Si-C scission of SiF3-CH2Cl by undissociated HF in water, modelling a low-k film before or after plasma exposure, with 3 extra explicit water molecules and 1 M etchant, via an associative route
functional: r2SCAN-D4/SMD//B3LYP-D4
remark: this method missed its lab check
overall free-energy barrier ΔG‡ (25 °C, largest climb from the reactants or any earlier minimum): 111.8 kJ/mol
log10 k (Eyring, per bond, k in s⁻¹, 25 °C, 1 M etchant): -6.8

aqueous-phase reaction of Si(OH)3-OH with H3PO4 and H3O⁺ that breaks the Si–O bond, reactants plus 3 explicit H2O, preformed etchant complex conc. 1 M, associative mechanism, alt. to lowest path found
functional: ωB97M-V/SMD//B3LYP-D4
remark: this method missed its lab check
overall free-energy barrier ΔG‡ (25 °C, largest climb from the reactants or any earlier minimum): 65.2 kJ/mol

oxidation of the Si-Si bond in the silicon cluster model SiH(OH)2-SiH3 by H2O2 in aqueous solution, 3 further explicit waters, etchant at 1 mol/L, a second alternative to the lowest path found, multistep oxidation
functional: ωB97M-V/SMD//B3LYP-D4
remark: this method missed its lab check
overall free-energy barrier ΔG‡ (25 °C, largest climb from the reactants or any earlier minimum): 99.7 kJ/mol

Si–Ge bond scission in aqueous Si(OH)3-GeH3, a molecular model of SiGe, by H2O with the aid of H3PO4, explicit solvation by 3 further H2O, 1 mol dm⁻³ etchant, associative mechanism as an alternative to the lowest route found
functional: r2SCAN-D4/SMD//B3LYP-D4
remark: this method missed its lab check; ωB97M-V's barriers for Ge and SiGe are far above those from measured etch rates
overall free-energy barrier ΔG‡ (25 °C, largest climb from the reactants or any earlier minimum): 88.3 kJ/mol

cleavage of the Si–O bond by aqueous F⁻ in the SiF3-OSi(OH)3 cluster model of SiO2, with 2 extra explicit water molecules and 1 M etchant, via an associative route
functional: ωB97M-V/C-PCM//B3LYP-D4
remark: this method missed its lab check
overall free-energy barrier ΔG‡ (25 °C, largest climb from the reactants or any earlier minimum): 48.7 kJ/mol
log10 k (Eyring, per bond, k in s⁻¹, 25 °C, 1 M etchant): 4.3

the aqueous oxidation of the Si-H bond of Si-H on the dimer of a nine-atom cage cut from Si(100) and capped with H (a cluster model of silicon) by H2O2, 3 further explicit waters, etchant at 1 mol/L, an alternative to the lowest path found, one-step oxidation
functional: ωB97M-V/C-PCM//B3LYP-D4
remark: this method missed its lab check
overall free-energy barrier ΔG‡ (25 °C, largest climb from the reactants or any earlier minimum): 148.5 kJ/mol

Si-N cleavage reaction in the SiN_x wet etch by aqueous H3PO4 (model cluster SiF3-N(SiH3)2), with 6 extra explicit water molecules and 1 M etchant, via an associative route
functional: ωB97M-V/SMD//B3LYP-D4
remark: this method missed its lab check; ωB97M-V's Si-N barriers are far below those from measured etch rates
overall free-energy barrier ΔG‡ (25 °C, largest climb from the reactants or any earlier minimum): 36.7 kJ/mol
log10 k (Eyring, per bond, k in s⁻¹, 25 °C, 1 M etchant): 6.4
log_10 of the second-order transition-state theory rate constant per bond in M⁻¹ s⁻¹ (25 °C, dilute limit): 6.4

aqueous-phase reaction in which the HO2⁻ anion oxidizes the Si-H bond of a Si(SiH3)3-H cluster used to model silicon, multistep oxidation, 1 extra explicit water, 1 M etchant
functional: PBE0-D3(BJ)/SMD//B3LYP-D4
remark: this method missed its lab check; with so few waters the barrier may be far off
overall free-energy barrier ΔG‡ (25 °C, largest climb from the reactants or any earlier minimum): 68.4 kJ/mol
log10 k (Eyring, per bond, k in s⁻¹, 25 °C, 1 M etchant): 0.8

the aqueous cleavage of the Si-N bond of Si(OH)2F-NHSiH3 (a cluster model of silicon nitride) by OH⁻ with N(CH3)4⁺, 3 further explicit waters, etchant at 1 mol/L, its parts already together, associative path
functional: LC-ωPBE-D3(BJ)/SMD//B3LYP-D4
remark: this method missed its lab check; ωB97M-V's Si-N barriers are far below those from measured etch rates
overall free-energy barrier ΔG‡ (25 °C, largest climb from the reactants or any earlier minimum): 66.6 kJ/mol
log10 of the Eyring rate constant per bond (s⁻¹) at 25 °C and 1 M preassociated etchant: 1.1

the aqueous cleavage of the Si-O bond of Si(OSiH3)3-OSiH3 (a cluster model of SiO2) by H3PO4 with H3O⁺, 3 further explicit waters, etchant at 1 mol/L, its parts already together, associative path
functional: ωB97M-V/SMD//B3LYP-D4
remark: this method missed its lab check
overall free-energy barrier ΔG‡ (25 °C, largest climb from the reactants or any earlier minimum): 81.1 kJ/mol
log10 of the Eyring rate constant per bond (s⁻¹) at 25 °C and 1 M preassociated etchant: -1.4

Si-N cleavage reaction in the SiN_x wet etch by aqueous HF (model cluster Si(NHSiH3)(NH2)2-NH2), with 3 extra explicit water molecules and 1 M etchant, via an associative route
functional: PBE0-D3(BJ)/SMD//B3LYP-D4
remark: this method missed its lab check; ωB97M-V's Si-N barriers are far below those from measured etch rates
free energy of activation ΔG_act (25 °C, max. rise from reactants or any prior minimum, even off-path): 23.8 kJ/mol
log10 k (Eyring, per bond, k in s⁻¹, 25 °C, 1 M etchant): 8.6

the aqueous cleavage of the Si-O bond of Si(OSiH3)(OH)F-OSiH3 (a cluster model of SiO2) by F⁻ with NH4⁺, 3 further explicit waters, etchant at 1 mol/L, its parts already together, associative path
functional: ωB97M-V/SMD//B3LYP-D4
remark: this method missed its lab check
overall free-energy barrier ΔG‡ (25 °C, largest climb from the reactants or any earlier minimum): 63.9 kJ/mol
log10 of the Eyring rate constant per bond (s⁻¹) at 25 °C and 1 M preassociated etchant: 1.6